DFT results

the reaction Ni(iPr-dad)2* → Ni(CH3CH(CH3)NCHCHNC(CH3)CH3)(iPr-dad)* + H* on Al/Ni-terminated NiAl(110) precovered with 0.6 iPr-dad per nm², 1.64 nm² cell, iPr-dad: 1,4-diisopropyl-1,4-diazabutadiene | harmonic transition-state theory on r2SCAN+rVV10//rev-vdW-DF2 (remark: the same calculation in rev-vdW-DF2 missed its lab check on clean surfaces' barriers; may be too fast, as any rise to the separated fragments isn't counted) | log10(kf/s⁻¹) at 200 °C: 8.1 | log10(kf/s⁻¹) at 300 °C: 8.8 | log10(kf/s⁻¹) at 400 °C: 9.2
subsurface B migration toward the (10-10) surface of Ru, 1.4 B atoms/nm², from its most stable site up to 2.15 Å deep to that on the surface | RPBE on rescaled rev-vdW-DF2 geometries (remark: not checked against measurements; a host atom moved far off its site) | overall activation energy (no ZPE): 0.80 eV
amorphous indium zinc oxide with an atomic In:Zn ratio of 2:1, O atom (bonded to 3 In and 1 Zn; 2.80 Å from the defect) at an O vacancy (charge +2; the missing O was bonded to 3 In; nearest metals In at 2.0 Å, In at 2.5 Å, In at 3.4 Å, In at 3.5 Å and In at 3.7 Å) | DFT (r2SCAN) (remark: such values missed their lab check; a learned potential made the glass) | ¹⁷O C_Q: 2.58 MHz | quadrupolar asymmetry parameter ηQ: 0.76
orthorhombic antipolar Hf0.5Zr0.5O2 (space group No. 61, Pbca) containing erbium on 6.25% of its cation sites and charge-balancing oxygen vacancies on 1.56% of its O sites, clamped to the polar phase's (001) plane at 0% biaxial strain, in its own lowest orientation, one quasi-random Hf15Zr15Er2O63 cell | DFT (PBEsol) (remark: not checked against measurements) | relative energy (polar Pca2_1 film = 0): -8.8 meV per formula unit
alpha-quartz SiO2 [P3221], Al on Si's site next to interstitial F, net spin 1 μB at charge +1 and 0 μB at charge 0 | HISS (remark: the same atoms are lower as another defect; such values missed their lab check) | ħΩ (charge +1, +1/0 configuration coordinate): 41 meV | lattice relaxation energy in charge state 0, starting from the relaxed structure of charge state +1: 1.73 eV | dimensionless Huang–Rhys coupling constant S for the defect relaxing in charge state 0 from its charge +1 geometry: 29 | ħΩ (charge 0, +1/0 configuration coordinate): 53 meV | photoluminescence linewidth at 0 K for recombination of a conduction-band electron with the defect in charge state +1: 0.78 eV
CH3CHCHCH2(ads) → CH2CHCHCH2(ads) + H(ads) on the Rh(100) surface | rev-vdW-DF2 (remark: not checked against measurements) | ΔrE for separately adsorbed species: -0.43 eV
MgO, rhodium atom occupying a magnesium lattice site, net spin 0 μB at charge +1 and 1 μB at charge 0 | HISS (remark: from an extrapolated curve; such barriers missed their lab check, and real ones can be far lower) | classical e⁻ capture barrier (CCD curve crossing, q_initial = +1): 0.45 eV
a-InGaZnO (In:Ga:Zn = 10:1:1), O atom (bonded to 3 In; 3.98 Å from the defect) at an O vacancy holding one H (charge +1; as H on metal; the missing O was bonded to 3 In and 1 Zn; nearest metals In at 2.2 Å, In at 2.3 Å, Zn at 2.7 Å, In at 2.7 Å and Zn at 3.6 Å) | LAK on r2SCAN geometries (remark: such values missed their lab check; a learned potential made the glass) | ¹⁷O C_Q: 4.14 MHz
MoCl5* → MoCl4* + Cl* step on Si-terminated Mo3Si(110) at a CH3 precoverage of 5.9 nm⁻², 1.35 nm² cell | optB88-vdW//rev-vdW-DF2 (remark: the same calculation in rev-vdW-DF2 missed its lab check on clean surfaces' barriers; the layer rearranges into a higher form than its reference, and a lower one may exist) | energy barrier for the surface reaction from the adsorbed initial state: 0.49 eV | TS energy vs. gas-phase reactant: -1.84 eV | transition-state energy relative to that on the clean surface, both referenced to the gas phase: 1.66 eV
hydroxylated α-Al2O3(0001), with 15.3 bridging OH per nm², reaction O-H* + Sb(NMe2)3 → O-Sb(NMe2)2* + HNMe2 (first ligand exchange), 1.37 nm² cell | transition-state theory on rev-vdW-DF2//r2SCAN+rVV10 (remark: r2SCAN+rVV10 missed its lab check on barriers) | log10 of the rate coefficient in s⁻¹ for crossing the barrier out of the adsorbed state at 100 °C: 3.5 | log10 of the rate coefficient in s⁻¹ for crossing the barrier out of the adsorbed state at 200 °C: 5.2 | log10 of the rate coefficient in s⁻¹ for crossing the barrier out of the adsorbed state at 300 °C: 6.3 | log10 of the rate coefficient in s⁻¹ for crossing the barrier out of the adsorbed state at 400 °C: 7.0
O_i near the a-HfO2/1L-MoS2 interface, 0.1 Å into the monolayer MoS2 from interface 2, bonded to 3 Hf at charge +2, bonded to 3 Hf at charge -2 | HISS (remark: one site in one model; includes a wider rearrangement of the stack; the defect moves or rebonds away from this site; its depth differs with its charge; the same calculation in HSE06 missed its lab check) | effective correlation energy U (negative for negative-U behavior), charge state 0: 2.79 eV | effective correlation energy U (negative for negative-U behavior), charge state -1: -1.66 eV
bare tetragonal SrTiO3(001), SrO-ended, ordered monolayer of the sulfonic acid C6H6O3S (R-SO3H → RSO3* + H*, R = phenyl, H* on a surface anion), 3.3 molecules per nm², 1 per cell | r2SCAN+rVV10 on rev-vdW-DF2 geometries (remark: this kind of calculation missed its lab check; such changes were mostly too negative) | work function shift ΔΦ on coating (vacuum-level step, excluding band bending): 1.06 eV
interface-adjacent O interstitial in the Al2SiO5/GaN(0001) heterostructure, 3.1 Å into the amorphous Al2SiO5 from interface 2, the N face, (000-1), of GaN against Al2SiO5, bonded to 1 Al + 1 O at charge +1, bonded to 1 Al + 1 Si at charge -2 | hybrid DFT (HSE06) (remark: one site in one model; a metastable level; includes a wider rearrangement of the stack; the defect moves or rebonds away from this site; this method missed its lab check) | thermodynamic charge-state transition energy (-1/-2) from the valence band top of GaN: 1.69 eV | (-1/-2) charge transition level below the CBM of GaN: 1.52 eV | (-1/-2) charge transition level above the VBM of amorphous Al2SiO5: 2.59 eV | thermodynamic transition level (-1/-2), energy below the conduction band minimum of amorphous Al2SiO5: 3.13 eV
Si2Cl6* → 2 SiCl3* reaction on silicon-terminated NiSi2(111) carrying a 5.2 nm⁻² CH2CHCH2 precoverage, 1.15 nm² cell | harmonic transition-state theory on RPBE//rev-vdW-DF2 (remark: the layer has a lower arrangement that the search missed; the barrier may be too high, as the path starts above the reactants' lowest state; the surface itself rearranges; the layer rearranges into a higher form than its reference, and a lower one may exist; the search may have missed a lower arrangement of the layer; the barrier may be too low, as DFT didn't follow the whole path; may be too fast, as any rise to the separated fragments isn't counted) | log10 of the reactive sticking coefficient at 300 °C, neglecting site blocking by the layer: -83.8
Al(C2H5)2Cp adsorbed on Al/Cu-terminated η2-CuAl(001) (axes b < c < a) | detailed balance with unit sticking on r2SCAN+rVV10//rev-vdW-DF2 (remark: the same calculation in rev-vdW-DF2 missed its lab check on binding energies; an adsorbate's ring lies on the surface, and has nearly left its metal) | log10(kd/s⁻¹) for desorption at 200 °C: 2.4 | log10(kd/s⁻¹) for desorption at 300 °C: 5.5 | log10(kd/s⁻¹) for desorption at 400 °C: 7.6
Si2H6* → SiH3SiH2* + H* on Si-terminated C54-TiSi2(111) with preadsorbed CH3 at 10.3 nm⁻², 1.36 nm² cell | harmonic transition-state theory on optB88-vdW//rev-vdW-DF2 (remark: the same calculation in rev-vdW-DF2 missed its lab check on clean surfaces' barriers; the surface itself rearranges; the layer rearranges into a lower form than its reference; an adsorbed state may be short-lived; the layer has a lower arrangement that the search missed; counts from the reactant's rearranged layer; may include a further rebuilding of the surface; the barrier may be too low, as DFT didn't follow the whole path) | log10(kf/s⁻¹) at 200 °C: -11.7 | log10(kf/s⁻¹) at 300 °C: -7.6 | log10(kf/s⁻¹) at 400 °C: -4.7